DFT results

We ran rev-vdW-DF2 on the reaction RhCl(CO)2* → Rh(CO)2* + Cl* on Si-terminated MnP-type RhSi(011) (axes b < a < c) (remark: this method missed its lab check; it probably has a faster way to split) and found that its forward activation barrier from the adsorbed reactant is 0.17 eV and its E_a,app (from the gas-phase reactant) is -3.36 eV.
When the elementary step CH₃CH₂OH* + * → CH₃CH₂O* + H* on Mo(110) is calculated with RPBE//rev-vdW-DF2, the forward activation barrier from the adsorbed reactant is 0.29 eV and the E_a,app (from the gas-phase reactant) is 0.15 eV.
When SiClF* → SiF* + Cl* on the Si-terminated tetragonal MoSi₂(112) surface is calculated with rev-vdW-DF2 (remark: this method missed its lab check), the forward activation barrier from the adsorbed reactant is 0.31 eV.
When the reaction CH2CH* → CH2C* + H* on Al-terminated Al3Ti(110) is calculated with optB88-vdW//rev-vdW-DF2 (remark: the same calculation in rev-vdW-DF2 missed its lab check), the forward activation barrier from the adsorbed reactant is 0.44 eV.
When the reaction SiOC(CF3)(CHC(CF3)(O))* → hfac* + Si* on Ir(111) (hfac: hexafluoroacetylacetonate) is calculated with r²SCAN+rVV10//rev-vdW-DF2 (remark: the same calculation in rev-vdW-DF2 missed its lab check), the forward activation barrier from the adsorbed reactant is 0.93 eV.
We ran rev-vdW-DF2 on the reaction SiCl2OC(CH3)(CHC(CH3)(O))* → SiClOC(CH3)(CHC(CH3)(O))* + Cl* on Si-terminated IrSi(011) (axes b < a < c) (remark: this method missed its lab check) and found that its forward activation barrier from the adsorbed reactant is 0.13 eV.
When the reaction CH3N(CH3)CH2CN(CH3)CH3* → CH3N(CH3)CH2C* + N(CH3)2* on Al/Ni-terminated NiAl(110) is calculated with optB88-vdW//rev-vdW-DF2 (remark: the same calculation in rev-vdW-DF2 missed its lab check), the forward activation barrier from the adsorbed reactant is 0.62 eV.
When the elementary step CH₃C(C)CH* + * → CH₃C(C)C* + H* on Ru(10-15) is calculated with RPBE//rev-vdW-DF2, the forward activation barrier from the adsorbed reactant is 1.33 eV.
We ran rev-vdW-DF2 on Al–I bond cleavage in adsorbed Al(N(CH₃)₂)I to give adsorbed Al(N(CH₃)₂) and I on Al/Sc-terminated Al₃Sc(111) (remark: this method missed its lab check) and found that its forward activation barrier from the adsorbed reactant is 0.29 eV.
We ran RPBE//rev-vdW-DF2 on the reaction cyclo[CH2CHCHCHCHCH]* → C6H6* + H* on W(110) and found that its forward activation barrier from the adsorbed reactant is 0.09 eV.
We ran r²SCAN+rVV10//rev-vdW-DF2 on the rearrangement of Ti(NH)Br₃* into Ti(HBr)NBr₂* on the N/Ti termination of TiN(100) (remark: the same calculation in rev-vdW-DF2 missed its lab check) and found that its forward activation barrier from the adsorbed reactant is 2.78 eV.
We ran RPBE//rev-vdW-DF2 on bond cleavage in adsorbed SiH₂N(C(CH₃)(NCH(CH₃)₂))(CH(CH₃)₂) yielding the adsorbates iPr-amd and SiH₂ on silicon-terminated CoSi₂(111) (iPr-amd: N,N'-diisopropylacetamidinate) and found that its forward activation barrier from the adsorbed reactant is 1.06 eV.
We ran RPBE//rev-vdW-DF2 on the decomposition of chemisorbed or physisorbed AlI₃ to surface-bound AlI₂ and I on Al/Ir-terminated IrAl(110) (remark: it probably has a faster way to split) and found that its forward activation barrier from the adsorbed reactant is 0.06 eV and its E_a,app (from the gas-phase reactant) is -1.91 eV.
We ran r²SCAN+rVV10//rev-vdW-DF2 on the decomposition of chemisorbed or physisorbed CH₃O to surface-bound CH₃ and O on Al/Rh-terminated RhAl(110) (remark: the same calculation in rev-vdW-DF2 missed its lab check) and found that its forward activation barrier from the adsorbed reactant is 1.36 eV.
When the rearrangement of Hf(NH₂)Cl₃* into Hf(HCl)(NH)Cl₂* on the Hf/N termination of HfN(100) is calculated with r²SCAN+rVV10//rev-vdW-DF2 (remark: the same calculation in rev-vdW-DF2 missed its lab check; the program warned about an electronic state), the forward activation barrier from the adsorbed reactant is 3.20 eV.
When the reaction RuCp2* → Ru(cyclo[CCHCHCHCH])(Cp)* + H* on Al-terminated RuAl(100) is calculated with rev-vdW-DF2 (remark: this method missed its lab check; the barrier may be too low, as DFT didn't follow the whole path), the forward activation barrier from the adsorbed reactant is 0.97 eV and the E_a,app (from the gas-phase reactant) is 0.41 eV.
When the reaction Al(CH3CH(CH2)CH3)2(Me-amd)* → Al(CH3CH(CH2)CH3)(Me-amd)* + CH3CH(CH2)CH3* on Al-terminated θ-CuAl2(001) (Me-amd: N,N'-dimethylacetamidinate) is calculated with rev-vdW-DF2 (remark: this method missed its lab check), the forward activation barrier from the adsorbed reactant is 0.70 eV and the E_a,app (from the gas-phase reactant) is -1.22 eV.
When the reaction Al(CH3CH(CH2)CH3)2(Cp)* → Al(CH3CH(CH2)CH3)(Cp)* + CH3CH(CH2)CH3* on Al-terminated γ-TiAl(110) is calculated with optB88-vdW//rev-vdW-DF2 (remark: the same calculation in rev-vdW-DF2 missed its lab check; the saddle has no imaginary mode on a rigid slab), the forward activation barrier from the adsorbed reactant is 0.04 eV and the E_a,app (from the gas-phase reactant) is -0.92 eV.
When the elementary step CH₂CO* + * → CH₂C* + O* on Cu(111) is calculated with optB88-vdW//rev-vdW-DF2 (remark: the same calculation in rev-vdW-DF2 missed its lab check), the forward activation barrier from the adsorbed reactant is 1.33 eV and the E_a,app (from the gas-phase reactant) is 0.91 eV.
When the reaction CH2CCCHCHC* → CHCCCHCHC* + H* on Rh(211) is calculated with RPBE//rev-vdW-DF2, the forward activation barrier from the adsorbed reactant is 0.86 eV.
When Al–I bond cleavage in Al(CH₃CH(CH₂)CH₃)2I* to give Al(CH₃CH(CH₂)CH₃)2* and I* on the Al-terminated (110) surface of Al₃Ta is calculated with rev-vdW-DF2 (remark: this method missed its lab check; a lower path, on which other bonds change too, may exist), the forward activation barrier from the adsorbed reactant is 0.59 eV and the E_a,app (from the gas-phase reactant) is -1.11 eV.
When the splitting of surface-bound HBr into bromine and hydrogen adatoms on the Si-terminated (021) face of TiSi₂ in the C49 structure (a axis shortest, b axis longest) is calculated with RPBE//rev-vdW-DF2, the forward activation barrier from the adsorbed reactant is 0.08 eV and the E_a,app (from the gas-phase reactant) is 0.10 eV.
We ran rev-vdW-DF2 on the reaction CCC* → C2* + C* on Si-terminated NiSi2(111) (remark: this method missed its lab check; the surface itself rearranges) and found that its forward activation barrier from the adsorbed reactant is 1.62 eV.
We ran rev-vdW-DF2 on CH₂CHC* → CH₂* + CHC* on Co/Si-terminated CoSi(100) with 15.4 Si/nm² preadsorbed (1.17 nm² surface supercell) (remark: this method missed its lab check on clean surfaces' barriers; the barrier may be too high, as the path starts above the reactants' lowest state) and found that its forward activation barrier from the adsorbed reactant is 2.54 eV and its ΔE_a,app (covered − clean), with gas-phase reference states is 0.76 eV.
We ran RPBE//rev-vdW-DF2 on the reaction Ni(cyclo[C(CHCH3)CHCHCHCH])(EtCp)* → Ni(EtCp)* + cyclo[C(CHCH3)CHCHCHCH]* on Ni-terminated δ-Ni2Si(100) (axes b < a < c) (remark: the saddle has no imaginary mode on a rigid slab; the barrier may be too low, as DFT didn't follow the whole path) and found that its forward activation barrier from the adsorbed reactant is 0.69 eV.
We ran r²SCAN+rVV10//rev-vdW-DF2 on the reaction Ru(chd)* → Ru(cyclo[CH2CHCHCHCHCH])* + H* on Ru/Si-terminated CsCl-type RuSi(110) (chd: 1,3-cyclohexadiene) (remark: the same calculation in rev-vdW-DF2 missed its lab check; the barrier may be too low, as DFT didn't follow the whole path) and found that its forward activation barrier from the adsorbed reactant is 0.42 eV.
We ran RPBE//rev-vdW-DF2 on the surface reaction CH₃N(ads) → CH₃(ads) + N(ads) on ε-TaN(10-11) with N termination and found that its forward activation barrier from the adsorbed reactant is 1.50 eV.
When MoCl₅_ads → MoCl₄_ads + Cl_ads on silicon-terminated Mo₅Si₃(110) is calculated with optB88-vdW//rev-vdW-DF2 (remark: the same calculation in rev-vdW-DF2 missed its lab check; it probably has a faster way to split), the forward activation barrier from the adsorbed reactant is 0.12 eV and the E_a,app (from the gas-phase reactant) is -3.65 eV.
When the reaction cyclo[C(CHC)CHCHCHCH]* → CHCHC(CHC)CHCH* on Ni(111) is calculated with RPBE//rev-vdW-DF2, the forward activation barrier from the adsorbed reactant is 1.11 eV.
When CH₂N_ads → CH₂_ads + N_ads on silicon-terminated NbSi₂(10-12) is calculated with RPBE//rev-vdW-DF2 (remark: the surface itself rearranges), the forward activation barrier from the adsorbed reactant is 0.92 eV.